{"compound": "indium gallium oxide (amorphous, 1 In per 1 Ga)", "system": "O atom (bonded to 1 In and 2 Ga; 2.96 Å from the defect) at an O vacancy holding one H (charge +1; as H on metal; the missing O was bonded to 1 In and 2 Ga; nearest metals Ga at 1.9 Å, In at 2.3 Å, Ga at 2.8 Å, In at 3.5 Å and In at 3.6 Å)", "method": "LAK on r2SCAN geometries", "remark": "such values missed their lab check; a learned potential made the glass", "C_Q (e²qQ/h) of ¹⁷O [MHz]": 3.44}
{"compound": "amorphous InGaZnO_x (In/Ga/Zn molar ratio 1/4/1)", "system": "O atom (bonded to 2 Ga and 1 Zn; 3.09 Å from the defect) at an O vacancy holding two H (charge 0; as two H on metals; the missing O was bonded to 1 In, 1 Ga and 2 Zn; nearest metals Zn at 1.9 Å, Zn at 2.0 Å, In at 2.2 Å, Ga at 2.3 Å and Ga at 3.6 Å)", "method": "LAK on r2SCAN geometries", "remark": "such values missed their lab check; a learned potential made the glass; includes a lasting rearrangement of the glass", "C_Q (e²qQ/h) of ¹⁷O [MHz]": 3.48}